Simulation summary

RbCaH2F (P4/mmm); HSE06 hybrid DFT; calculated Eg^dir 4.24 eV; bandgap calculated with spin–orbit coupling (SOC) 4.24 eV
Cs2PaI2Br4 (C2/m, No. 12); HSE06 hybrid DFT; calculated Eg^dir 3.24 eV
Ac2HgS4 (C2/m, No. 12); r²SCAN+rVV10; calculated Eg^dir 2.57 eV; bandgap calculated with spin–orbit coupling (SOC) 2.51 eV
spinel MgGa2O4; HSE06 hybrid DFT; calculated Eg^dir 5.14 eV; bandgap calculated with spin–orbit coupling (SOC) 5.13 eV
C17H17ClN2O (P-1, No. 2); HSE06 hybrid DFT; calculated Eg^dir 3.72 eV; bandgap calculated with spin–orbit coupling (SOC) 3.66 eV
RbKBeBr4 (P2_1/m, No. 11); HSE06 hybrid DFT; calculated Eg^dir 5.80 eV; bandgap calculated with spin–orbit coupling (SOC) 5.73 eV
RbLuGeSe3 (P2_1/m, No. 11); HSE06 hybrid DFT; calculated Eg^dir 1.61 eV; bandgap calculated with spin–orbit coupling (SOC) 1.52 eV
Au(HF2)F4 (C2, No. 5); HSE06 hybrid DFT; calculated Eg^dir 3.68 eV; bandgap calculated with spin–orbit coupling (SOC) 3.59 eV; calculated lowest direct bandgap including spin-orbit interaction 3.66 eV
Li3CuZr2S6 (C2/m, No. 12); r2SCAN meta-GGA; calculated Eg^dir 0.64 eV
TlSr2NbO6 (P2_1/c, No. 14); HSE06 hybrid DFT; calculated Eg^dir 3.88 eV; bandgap calculated with spin–orbit coupling (SOC) 3.50 eV; calculated lowest direct bandgap including spin-orbit interaction 3.88 eV
Cs2TlGaCl6 (Fm-3m, No. 225); HSE06 hybrid DFT; calculated Eg^dir 3.97 eV; bandgap calculated with spin–orbit coupling (SOC) 3.14 eV; calculated lowest direct bandgap including spin-orbit interaction 3.88 eV
CuV5O12 (C2, No. 5); HSE06 hybrid DFT; calculated Eg^dir 1.27 eV
FrScPo2 (P63/mmc); HSE06 hybrid DFT; calculated Eg^dir 1.44 eV; bandgap calculated with spin–orbit coupling (SOC) 0.46 eV; calculated lowest direct bandgap including spin-orbit interaction 0.55 eV
K2CoF6 (Fm-3m, No. 225); HSE06 hybrid DFT; calculated Eg^dir 3.86 eV
KCaAl2F9 (C222_1, No. 20); r2SCAN meta-GGA; calculated Eg^dir 8.35 eV
CsK2TiF6 (P2_1/c, No. 14); HSE06 hybrid DFT; calculated Eg^dir 3.29 eV
AuS (C2/m); HSE06 hybrid DFT; calculated Eg^dir 1.90 eV; bandgap calculated with spin–orbit coupling (SOC) 0.99 eV; calculated lowest direct bandgap including spin-orbit interaction 1.92 eV
Na2SiN2 (Ibam, No. 72); HSE06 hybrid DFT; calculated Eg^dir 3.91 eV; bandgap calculated with spin–orbit coupling (SOC) 3.58 eV
Na3CuBr4 (I-42m, No. 121); HSE06 hybrid DFT; calculated Eg^dir 3.57 eV; bandgap calculated with spin–orbit coupling (SOC) 3.54 eV
NaBa2CeS4 (P2/m, No. 10); r²SCAN+rVV10; calculated Eg^dir 0.42 eV
K3Sr2US6 (C2/m, No. 12); HSE06 hybrid DFT; calculated Eg^dir 2.90 eV
K3PaPu3Se8 (R-3m, No. 166); HSE06 hybrid DFT; calculated Eg^dir 1.87 eV
RbBa2IrO4 (I4/mmm, No. 139); HSE06 hybrid DFT; calculated Eg^dir 2.00 eV
Cs6Cr2O7 (P21/c); r²SCAN+U; calculated Eg^dir 2.00 eV